Simulation summary

At the transition-state theory with Eckart tunneling on ωB97M-V//ωB97X-D3(BJ) level, the gas-phase oxidative addition IrCp + CH3OH → IrH(CH3O)Cp (remark: this method missed its lab check on rates; needs a change of spin, so may be far slower; another path, which needs no crossing of spins, may set the rate; overstated, as the saddle lies below the reactants; may be far slower at low pressure; strong spin-orbit coupling is left out) shows a log10 k_HPL (singlet pathway, T = 100 °C, k in cm³/molecule/s) of -9.4, a log10 k_HPL (singlet pathway, T = 200 °C, k in cm³/molecule/s) of -9.5, a log10 k_HPL (singlet pathway, T = 300 °C, k in cm³/molecule/s) of -10.2 and a log10 k_HPL (singlet pathway, T = 400 °C, k in cm³/molecule/s) of -10.8.

According to transition-state theory with Eckart tunneling on PBE0-D3(BJ)//ωB97X-D3(BJ), the protonolysis reaction SiBr3OH(g) + H2O(g) → SiBr2(OH)2(g) + HBr(g) (remark: the same calculation in ωB97M-V missed its lab check on rates; part of the path wasn't followed, so the barrier may be higher) has a log10 k at 100 °C (high-pressure limit, k in cm³ molecule⁻¹ s⁻¹) of -22.1, a log10 k at 200 °C (high-pressure limit, k in cm³ molecule⁻¹ s⁻¹) of -20.5, a log10 k at 300 °C (high-pressure limit, k in cm³ molecule⁻¹ s⁻¹) of -19.3 and a log10 k at 400 °C (high-pressure limit, k in cm³ molecule⁻¹ s⁻¹) of -18.5.

At the transition-state theory with Eckart tunneling on PBE0-D3(BJ)//ωB97X-D3(BJ) level, the gas-phase oxygen atom transfer (OAT) reaction of IrCl3 with N2O forming IrOCl3 and N2 (remark: the same calculation in ωB97M-V missed its lab check on rates; needs a change of spin, so may be far slower; strong spin-orbit coupling is left out; a far lower saddle may exist) shows a log10 k (k in cm³ molecule⁻¹ s⁻¹, 100 °C, triplet path, high-pressure limit) of -20.9, a log10 k (k in cm³ molecule⁻¹ s⁻¹, 200 °C, triplet path, high-pressure limit) of -19.3, a log10 k (k in cm³ molecule⁻¹ s⁻¹, 300 °C, triplet path, high-pressure limit) of -18.1 and a log10 k (k in cm³ molecule⁻¹ s⁻¹, 400 °C, triplet path, high-pressure limit) of -17.3.

According to transition-state theory with Eckart tunneling on CCSD(T)//ωB97X-D3(BJ), the gas-phase protolysis AlF3 + PH3 → Al(PH2)F2 + HF (remark: the same calculation in ωB97M-V missed its lab check on rates) has a log10 k at 100 °C (high-pressure limit, k in cm³ molecule⁻¹ s⁻¹) of -27.4, a log10 k at 200 °C (high-pressure limit, k in cm³ molecule⁻¹ s⁻¹) of -24.3, a log10 k at 300 °C (high-pressure limit, k in cm³ molecule⁻¹ s⁻¹) of -22.2 and a log10 k at 400 °C (high-pressure limit, k in cm³ molecule⁻¹ s⁻¹) of -20.7.

According to transition-state theory with Eckart tunneling on r²SCAN-D4//ωB97X-D3(BJ), the gas-phase ligand transfer Nb(N(CH3)2)5 + SiH2Cl2 -> Nb(N(CH3)2)4Cl + SiH2ClN(CH3)2 (remark: not checked against measurements) has a log10 k at 100 °C (high-pressure limit, k in cm³ molecule⁻¹ s⁻¹) of -21.1, a log10 k at 200 °C (high-pressure limit, k in cm³ molecule⁻¹ s⁻¹) of -20.3, a log10 k at 300 °C (high-pressure limit, k in cm³ molecule⁻¹ s⁻¹) of -19.7 and a log10 k at 400 °C (high-pressure limit, k in cm³ molecule⁻¹ s⁻¹) of -19.2.

According to transition-state theory with Eckart tunneling on r²SCAN-D4//ωB97X-D3(BJ), the protonolysis reaction TiBr4(g) + CH3SH(g) → Ti(CH3S)Br3(g) + HBr(g) (remark: the same calculation in ωB97M-V missed its lab check on rates) has a log10 k at 100 °C (high-pressure limit, k in cm³ molecule⁻¹ s⁻¹) of -22.7, a log10 k at 200 °C (high-pressure limit, k in cm³ molecule⁻¹ s⁻¹) of -20.8, a log10 k at 300 °C (high-pressure limit, k in cm³ molecule⁻¹ s⁻¹) of -19.5 and a log10 k at 400 °C (high-pressure limit, k in cm³ molecule⁻¹ s⁻¹) of -18.6.

At the transition-state theory with Eckart tunneling on PW6B95-D3(BJ)//ωB97X-D3(BJ) level, the gas-phase ligand exchange Sn(N(CH3)2)4 + Zn(C2H5)2 → Sn(N(CH3)2)3(C2H5) + Zn(N(CH3)2)(C2H5) (remark: not checked against measurements; overstated, as the saddle lies below the reactants) shows a log10 k at 100 °C (high-pressure limit, k in cm³ molecule⁻¹ s⁻¹) of -15.0, a log10 k at 200 °C (high-pressure limit, k in cm³ molecule⁻¹ s⁻¹) of -15.3, a log10 k at 300 °C (high-pressure limit, k in cm³ molecule⁻¹ s⁻¹) of -15.4 and a log10 k at 400 °C (high-pressure limit, k in cm³ molecule⁻¹ s⁻¹) of -15.5.

According to transition-state theory with Eckart tunneling on CCSD(T)//ωB97X-D3(BJ), the gas-phase protolysis CrO2Cl2 + CH3OH → CrO2(CH3O)Cl + HCl (remark: the same calculation in ωB97M-V missed its lab check on rates; its basis overbinds saddles with such heavy atoms, so the barrier is probably too low) has a log10 k at 100 °C (high-pressure limit, k in cm³ molecule⁻¹ s⁻¹) of -21.9, a log10 k at 200 °C (high-pressure limit, k in cm³ molecule⁻¹ s⁻¹) of -20.3, a log10 k at 300 °C (high-pressure limit, k in cm³ molecule⁻¹ s⁻¹) of -19.2 and a log10 k at 400 °C (high-pressure limit, k in cm³ molecule⁻¹ s⁻¹) of -18.4.

At the transition-state theory with Eckart tunneling on ωB97M-V//ωB97X-D3(BJ) level, the exchange reaction MoOF4(g) + Al(C2H5)3(g) → MoO(C2H5)F3(g) + Al(C2H5)2F(g) (remark: not checked against measurements; overstated, as the saddle lies below the reactants) shows a log10 k at 100 °C (high-pressure limit, k in cm³ molecule⁻¹ s⁻¹) of -9.6, a log10 k at 200 °C (high-pressure limit, k in cm³ molecule⁻¹ s⁻¹) of -9.6, a log10 k at 300 °C (high-pressure limit, k in cm³ molecule⁻¹ s⁻¹) of -10.2 and a log10 k at 400 °C (high-pressure limit, k in cm³ molecule⁻¹ s⁻¹) of -10.8.

According to transition-state theory with Eckart tunneling on PBE0-D3(BJ)//ωB97X-D3(BJ), the gas-phase ligand exchange SiH3N(CH3)2 + SiH(CH3)3 → SiH4 + Si(CH3)3(N(CH3)2) (remark: not checked against measurements) has a log10 k at 100 °C (high-pressure limit, k in cm³ molecule⁻¹ s⁻¹) of -31.3, a log10 k at 200 °C (high-pressure limit, k in cm³ molecule⁻¹ s⁻¹) of -28.1, a log10 k at 300 °C (high-pressure limit, k in cm³ molecule⁻¹ s⁻¹) of -25.9 and a log10 k at 400 °C (high-pressure limit, k in cm³ molecule⁻¹ s⁻¹) of -24.4.

According to transition-state theory with Eckart tunneling on PBE0-D3(BJ)//ωB97X-D3(BJ), the protonolysis reaction Ga(C2H5)2(NH2)(g) + NH3(g) → Ga(C2H5)(NH2)2(g) + C2H6(g) (remark: the same calculation in ωB97M-V missed its lab check on rates) has a log10 k at 100 °C (high-pressure limit, k in cm³ molecule⁻¹ s⁻¹) of -23.8, a log10 k at 200 °C (high-pressure limit, k in cm³ molecule⁻¹ s⁻¹) of -21.7, a log10 k at 300 °C (high-pressure limit, k in cm³ molecule⁻¹ s⁻¹) of -20.2 and a log10 k at 400 °C (high-pressure limit, k in cm³ molecule⁻¹ s⁻¹) of -19.1.

According to transition-state theory with Eckart tunneling on PBE0-D3(BJ)//ωB97X-D3(BJ), gas-phase silyl group transfer between MoOF4 and Si2Cl6 producing MoO(SiCl3)F3 and SiCl3F (remark: not checked against measurements) has a log10 k at 100 °C (high-pressure limit, k in cm³ molecule⁻¹ s⁻¹) of -36.8, a log10 k at 200 °C (high-pressure limit, k in cm³ molecule⁻¹ s⁻¹) of -32.3, a log10 k at 300 °C (high-pressure limit, k in cm³ molecule⁻¹ s⁻¹) of -29.3 and a log10 k at 400 °C (high-pressure limit, k in cm³ molecule⁻¹ s⁻¹) of -27.1.

At the transition-state theory with Eckart tunneling on PW6B95-D3(BJ)//ωB97X-D3(BJ) level, the protonolysis reaction Ta(NH2)3I2(g) + NH3(g) → Ta(NH2)4I(g) + HI(g) (remark: the same calculation in ωB97M-V missed its lab check on rates) shows a log10 k at 100 °C (high-pressure limit, k in cm³ molecule⁻¹ s⁻¹) of -18.8, a log10 k at 200 °C (high-pressure limit, k in cm³ molecule⁻¹ s⁻¹) of -17.7, a log10 k at 300 °C (high-pressure limit, k in cm³ molecule⁻¹ s⁻¹) of -16.9 and a log10 k at 400 °C (high-pressure limit, k in cm³ molecule⁻¹ s⁻¹) of -16.3.

At the transition-state theory with Eckart tunneling on PW6B95-D3(BJ)//ωB97X-D3(BJ) level, the gas-phase reaction of Ti(CH3)Cl3 with HN(CH3)2 to form Ti(N(CH3)2)(CH3)Cl2 by proton transfer and HCl elimination (remark: the same calculation in ωB97M-V missed its lab check on rates) shows a log10 k at 100 °C (high-pressure limit, k in cm³ molecule⁻¹ s⁻¹) of -21.9, a log10 k at 200 °C (high-pressure limit, k in cm³ molecule⁻¹ s⁻¹) of -20.3, a log10 k at 300 °C (high-pressure limit, k in cm³ molecule⁻¹ s⁻¹) of -19.2 and a log10 k at 400 °C (high-pressure limit, k in cm³ molecule⁻¹ s⁻¹) of -18.4.

According to transition-state theory with Eckart tunneling on PBE0-D3(BJ)//ωB97X-D3(BJ), the gas-phase reaction of VCl4 with CH3CH(CH3)OH to form V(CH3CH(CH3)O)Cl3 by proton transfer and HCl elimination (remark: the same calculation in ωB97M-V missed its lab check on rates) has a log10 k at 100 °C (high-pressure limit, k in cm³ molecule⁻¹ s⁻¹) of -15.4, a log10 k at 200 °C (high-pressure limit, k in cm³ molecule⁻¹ s⁻¹) of -15.2, a log10 k at 300 °C (high-pressure limit, k in cm³ molecule⁻¹ s⁻¹) of -15.1 and a log10 k at 400 °C (high-pressure limit, k in cm³ molecule⁻¹ s⁻¹) of -15.0.

According to transition-state theory with Eckart tunneling on PBE0-D3(BJ)//ωB97X-D3(BJ), the protonolysis reaction TaClI4(g) + HCl(g) → TaCl2I3(g) + HI(g) (remark: the same calculation in ωB97M-V missed its lab check on rates) has a log10 k at 100 °C (high-pressure limit, k in cm³ molecule⁻¹ s⁻¹) of -14.5, a log10 k at 200 °C (high-pressure limit, k in cm³ molecule⁻¹ s⁻¹) of -14.2, a log10 k at 300 °C (high-pressure limit, k in cm³ molecule⁻¹ s⁻¹) of -14.0 and a log10 k at 400 °C (high-pressure limit, k in cm³ molecule⁻¹ s⁻¹) of -13.8.

According to transition-state theory with Eckart tunneling on CCSD(T)//ωB97X-D3(BJ), the gas-phase silylation SnCl2 + SiHCl3 → Sn(SiCl3)Cl + HCl (remark: not checked against measurements; its basis overbinds saddles with such heavy atoms, so the barrier is probably too low) has a log10 k at 100 °C (high-pressure limit, k in cm³ molecule⁻¹ s⁻¹) of -34.0, a log10 k at 200 °C (high-pressure limit, k in cm³ molecule⁻¹ s⁻¹) of -29.9, a log10 k at 300 °C (high-pressure limit, k in cm³ molecule⁻¹ s⁻¹) of -27.2 and a log10 k at 400 °C (high-pressure limit, k in cm³ molecule⁻¹ s⁻¹) of -25.3.

At the transition-state theory with Eckart tunneling on CCSD(T)//ωB97X-D3(BJ) level, the exchange reaction InCl3(g) + GeH4(g) → InHCl2(g) + GeH3Cl(g) (remark: not checked against measurements; its basis overbinds saddles with such heavy atoms, so the barrier is probably too low) shows a log10 k at 100 °C (high-pressure limit, k in cm³ molecule⁻¹ s⁻¹) of -25.0, a log10 k at 200 °C (high-pressure limit, k in cm³ molecule⁻¹ s⁻¹) of -22.4, a log10 k at 300 °C (high-pressure limit, k in cm³ molecule⁻¹ s⁻¹) of -20.7 and a log10 k at 400 °C (high-pressure limit, k in cm³ molecule⁻¹ s⁻¹) of -19.4.

At the transition-state theory with Eckart tunneling on r²SCAN-D4//ωB97X-D3(BJ) level, the gas-phase protolysis Ru(acac)2(CO)2 + N2H4 → Ru(NH2NH)(acac)(CO)2 + Hacac (Hacac: acetylacetone (enol), acac: acetylacetonate) (remark: the same calculation in ωB97M-V missed its lab check on rates) shows a log10 k at 100 °C (high-pressure limit, k in cm³ molecule⁻¹ s⁻¹) of -26.2, a log10 k at 200 °C (high-pressure limit, k in cm³ molecule⁻¹ s⁻¹) of -23.7, a log10 k at 300 °C (high-pressure limit, k in cm³ molecule⁻¹ s⁻¹) of -22.1 and a log10 k at 400 °C (high-pressure limit, k in cm³ molecule⁻¹ s⁻¹) of -20.9.

According to transition-state theory with Eckart tunneling on r²SCAN-D4//ωB97X-D3(BJ), the gas-phase ligand exchange Ti(N(CH3)2)2Cl2 + Al(CH3)3 → Ti(N(CH3)2)2(CH3)Cl + Al(CH3)2Cl (remark: not checked against measurements; overstated, as the saddle lies below the reactants) has a log10 k at 100 °C (high-pressure limit, k in cm³ molecule⁻¹ s⁻¹) of -14.0, a log10 k at 200 °C (high-pressure limit, k in cm³ molecule⁻¹ s⁻¹) of -14.4, a log10 k at 300 °C (high-pressure limit, k in cm³ molecule⁻¹ s⁻¹) of -14.7 and a log10 k at 400 °C (high-pressure limit, k in cm³ molecule⁻¹ s⁻¹) of -14.8.

At the transition-state theory with Eckart tunneling on r²SCAN-D4//ωB97X-D3(BJ) level, the gas-phase abstraction Co(EtCp)2 + CH3 → Co(cyclo[C(CHCH3)CHCHCHCH])(EtCp) + CH4 (remark: not checked against measurements) shows a log10 k at 100 °C (high-pressure limit, k in cm³ molecule⁻¹ s⁻¹) of -14.1, a log10 k at 200 °C (high-pressure limit, k in cm³ molecule⁻¹ s⁻¹) of -13.9, a log10 k at 300 °C (high-pressure limit, k in cm³ molecule⁻¹ s⁻¹) of -13.7 and a log10 k at 400 °C (high-pressure limit, k in cm³ molecule⁻¹ s⁻¹) of -13.6.

At the transition-state theory with Eckart tunneling on CCSD(T)//ωB97X-D3(BJ) level, the protonolysis reaction SiHCl2F(g) + HF(g) → SiHClF2(g) + HCl(g) (remark: the same calculation in ωB97M-V missed its lab check on rates) shows a log10 k at 100 °C (high-pressure limit, k in cm³ molecule⁻¹ s⁻¹) of -29.3, a log10 k at 200 °C (high-pressure limit, k in cm³ molecule⁻¹ s⁻¹) of -25.9, a log10 k at 300 °C (high-pressure limit, k in cm³ molecule⁻¹ s⁻¹) of -23.7 and a log10 k at 400 °C (high-pressure limit, k in cm³ molecule⁻¹ s⁻¹) of -22.1.

According to transition-state theory with Eckart tunneling on r²SCAN-D4//ωB97X-D3(BJ), the gas-phase insertion SiBr4 + SiF2 → SiBr3SiBrF2 (remark: the same calculation in ωB97M-V missed its lab check on rates; may be far slower at low pressure) has a log10 k at 100 °C (high-pressure limit, k in cm³ molecule⁻¹ s⁻¹) of -20.2, a log10 k at 200 °C (high-pressure limit, k in cm³ molecule⁻¹ s⁻¹) of -19.0, a log10 k at 300 °C (high-pressure limit, k in cm³ molecule⁻¹ s⁻¹) of -18.1 and a log10 k at 400 °C (high-pressure limit, k in cm³ molecule⁻¹ s⁻¹) of -17.5.

According to transition-state theory with Eckart tunneling on PBE0-D3(BJ)//ωB97X-D3(BJ), the exchange reaction IrCl(CO)3(g) + SiH(CH3)3(g) → IrH(CO)3(g) + SiCl(CH3)3(g) (remark: not checked against measurements) has a log10 k at 100 °C (high-pressure limit, k in cm³ molecule⁻¹ s⁻¹) of -19.6, a log10 k at 200 °C (high-pressure limit, k in cm³ molecule⁻¹ s⁻¹) of -18.8, a log10 k at 300 °C (high-pressure limit, k in cm³ molecule⁻¹ s⁻¹) of -18.2 and a log10 k at 400 °C (high-pressure limit, k in cm³ molecule⁻¹ s⁻¹) of -17.8.

At the transition-state theory with Eckart tunneling on PBE0-D3(BJ)//ωB97X-D3(BJ) level, the vapor-phase oxidative addition (OA) step IrH(PF3)3 + NH3 → IrH2(NH2)(PF3)3 (remark: the same calculation in ωB97M-V missed its lab check on rates; in ωB97M-V at 300 °C it's limited by the product's own Gibbs energy, so only an upper bound; a species has a lower, rearranged form; needs a change of spin, so may be far slower; may be far slower at low pressure; strong spin-orbit coupling is left out; the path may end in a higher isomer of the product; a species is a high-lying triplet, not what would really form) shows a log10 k_HPL (singlet pathway, T = 100 °C, k in cm³/molecule/s) of -44.5, a log10 k_HPL (singlet pathway, T = 200 °C, k in cm³/molecule/s) of -37.8, a log10 k_HPL (singlet pathway, T = 300 °C, k in cm³/molecule/s) of -33.4 and a log10 k_HPL (singlet pathway, T = 400 °C, k in cm³/molecule/s) of -30.2.

According to transition-state theory with Eckart tunneling on r²SCAN-D4//ωB97X-D3(BJ), the exchange reaction MoF5(g) + SiCl4(g) → MoClF4(g) + SiCl3F(g) (remark: not checked against measurements) has a log10 k at 100 °C (high-pressure limit, k in cm³ molecule⁻¹ s⁻¹) of -19.4, a log10 k at 200 °C (high-pressure limit, k in cm³ molecule⁻¹ s⁻¹) of -18.5, a log10 k at 300 °C (high-pressure limit, k in cm³ molecule⁻¹ s⁻¹) of -17.9 and a log10 k at 400 °C (high-pressure limit, k in cm³ molecule⁻¹ s⁻¹) of -17.4.

According to transition-state theory with Eckart tunneling on PBE0-D3(BJ)//ωB97X-D3(BJ), the protonolysis reaction SiBr3I(g) + HI(g) → SiBr2I2(g) + HBr(g) (remark: the same calculation in ωB97M-V missed its lab check on rates) has a log10 k at 100 °C (high-pressure limit, k in cm³ molecule⁻¹ s⁻¹) of -34.4, a log10 k at 200 °C (high-pressure limit, k in cm³ molecule⁻¹ s⁻¹) of -29.9, a log10 k at 300 °C (high-pressure limit, k in cm³ molecule⁻¹ s⁻¹) of -26.9 and a log10 k at 400 °C (high-pressure limit, k in cm³ molecule⁻¹ s⁻¹) of -24.8.

At the transition-state theory with Eckart tunneling on PBE0-D3(BJ)//ωB97X-D3(BJ) level, the gas-phase oxidative addition RhCp + HF → RhHCpF (remark: the same calculation in ωB97M-V missed its lab check on rates; needs a change of spin, so may be far slower; may be far slower at low pressure) shows a log10 k_HPL (singlet pathway, T = 100 °C, k in cm³/molecule/s) of -16.2, a log10 k_HPL (singlet pathway, T = 200 °C, k in cm³/molecule/s) of -15.5, a log10 k_HPL (singlet pathway, T = 300 °C, k in cm³/molecule/s) of -15.0 and a log10 k_HPL (singlet pathway, T = 400 °C, k in cm³/molecule/s) of -14.6.

According to transition-state theory with Eckart tunneling on PW6B95-D3(BJ)//ωB97X-D3(BJ), Hf(CH3O)4 + NH2 → Hf(CH3O)3(HCHO) + NH3 (abstraction, gas phase) (remark: not checked against measurements; overstated, as the saddle lies below the reactants) has a log10 k at 100 °C (high-pressure limit, k in cm³ molecule⁻¹ s⁻¹) of -11.4, a log10 k at 200 °C (high-pressure limit, k in cm³ molecule⁻¹ s⁻¹) of -11.8, a log10 k at 300 °C (high-pressure limit, k in cm³ molecule⁻¹ s⁻¹) of -12.0 and a log10 k at 400 °C (high-pressure limit, k in cm³ molecule⁻¹ s⁻¹) of -12.1.

At the transition-state theory with Eckart tunneling on PW6B95-D3(BJ)//ωB97X-D3(BJ) (ωB97X-V for some structures) level, the protonolysis reaction ReCl5(g) + HI(g) → ReCl4I(g) + HCl(g) (remark: the same calculation in ωB97M-V missed its lab check on rates; strong spin-orbit coupling is left out) shows a log10 k at 100 °C (high-pressure limit, k in cm³ molecule⁻¹ s⁻¹) of -15.3, a log10 k at 200 °C (high-pressure limit, k in cm³ molecule⁻¹ s⁻¹) of -14.9, a log10 k at 300 °C (high-pressure limit, k in cm³ molecule⁻¹ s⁻¹) of -14.5 and a log10 k at 400 °C (high-pressure limit, k in cm³ molecule⁻¹ s⁻¹) of -14.2.

At the transition-state theory with Eckart tunneling on PBE0-D3(BJ)//ωB97X-D3(BJ) level, the exchange reaction HfH2F2(g) + SiH4(g) → HfH3F(g) + SiH3F(g) (remark: not checked against measurements) shows a log10 k at 100 °C (high-pressure limit, k in cm³ molecule⁻¹ s⁻¹) of -27.4, a log10 k at 200 °C (high-pressure limit, k in cm³ molecule⁻¹ s⁻¹) of -24.4, a log10 k at 300 °C (high-pressure limit, k in cm³ molecule⁻¹ s⁻¹) of -22.5 and a log10 k at 400 °C (high-pressure limit, k in cm³ molecule⁻¹ s⁻¹) of -21.1.

According to transition-state theory with Eckart tunneling on ωB97M-V//ωB97X-D3(BJ), the protonolysis reaction Mo(OH)2F4(g) + H2O(g) → Mo(OH)3F3(g) + HF(g) (remark: this method missed its lab check on rates) has a log10 k at 100 °C (high-pressure limit, k in cm³ molecule⁻¹ s⁻¹) of -21.1, a log10 k at 200 °C (high-pressure limit, k in cm³ molecule⁻¹ s⁻¹) of -19.7, a log10 k at 300 °C (high-pressure limit, k in cm³ molecule⁻¹ s⁻¹) of -18.7 and a log10 k at 400 °C (high-pressure limit, k in cm³ molecule⁻¹ s⁻¹) of -18.0.